Simulation summary

| Compound | Space group | System | Functional | Remark | Result | experiment |
|---|---|---|---|---|---|---|
| CdZnSSe | R3m, No. 160 | - | PBE | - | lattice constant a 4.089 Å; lattice constant c 20.42 Å | - |
| ZnIn₂S₄ | - | neutral vacancy on the zinc sublattice (V_{Zn}) in a sheet, 28-site supercell | LDA | doubtful: the moment doesn't fit the electron count, so bands are partly filled on this k-mesh | net spin moment of the cell 1.124 μB; largest spin moment on one atom 0.207 μB | - |
| CoCu2 | Fm-3m | - | MACE-MPA-0 (machine-learned potential) | - | volume 15 Å³ per atom | - |
| rock-salt ScN | Fm-3m, No. 225 | - | PBE | - | highest zone-centre vibration of the computed cell 527.6 cm⁻¹ | - |
| SnSi4C5 | I-4 | neutral C vacancy (next to 3 Si and 1 Sn), 30-atom cell | LDA | - | computed widest gap near the Fermi level 1.111 eV; computed gap between filled and empty levels 0.476 eV | - |
| TiSTe | P3m1 | sheet, 3 layers | PBE+D3(BJ) | - | mean distance to the nearest neighbour 2.522 Å; height between the outermost atoms 15.42 Å; mean spacing of the layers 6.124 Å | - |
| tetragonal perovskite SrHfO₃ | - | - | PBE | - | volume 14 Å³ per atom | - |
| Al₈C₃Si₂Ge | Cm, No. 8 | - | PET-MAD-S 1.6 (machine-learned potential) | doubtful: the cell and its end members may not have kept one structure | energy of mixing from Al8C3Si3 and Al8C3Ge3 in the Cm structure -5.322 meV/atom | - |
| ordered W₀.₅Mo₀.₅O₃ | Pmn2₁, No. 31 | two-dimensional (2D) nanosheet, 1 ML | rev-vdW-DF2 | - | cleavage energy 0.3 J/m² | - |
| GaCl₂ | Pnna, No. 52 | (001)-oriented surface, 14.2 Å thick | HSE06@PBE | - | ionization potential 7.7 eV | - |
| ordered In₀.₇₅Ga₀.₂₅P | Pm, No. 6 | - | PET-MAD-S 1.6 (machine-learned potential) | - | bulk modulus 68 GPa | - |
| Ga₃AsP₂O₁₂ | C2, No. 5 | - | r2SCAN | - | energy of formation -2.1 eV per atom | - |
| NbAsO5 | P4/nmm | Mo substituting for As, 1 in 4 | r2SCAN | - | net spin moment of the cell 1 μB; largest spin moment on one atom 0.522 μB | - |
| Ga₃SbS₄ | I4/mmm, No. 139 | (100)-oriented surface, 5.5 Å thick | PBE | - | mean distance to the nearest neighbour 2.523 Å; distance between the film's outermost nuclei 2.847 Å; shortest distance between two atoms 2.475 Å | - |
| trigonal Te | - | (10-11)-oriented surface, 9.5 Å thick | r2SCAN | - | ionization potential 4.6 eV | Te (P3121): ionisation energy = 4.9 eV (photoemission threshold) |
| ordered Sn₀.₅Ge₀.₅Se | P2₁/m, No. 11 | two-dimensional (2D) nanosheet, 1 ML | PET-OMAD-S (machine-learned potential) | doubtful: it includes the strain energy of another functional's geometry | energy of formation -0.2 eV per atom | - |